- RbAc2CuTeSe3 (Cmcm), element: Cu: PBEsol, harmonic root-mean-square displacement of Cu along one axis at 298 K by PBEsol 0.160 Å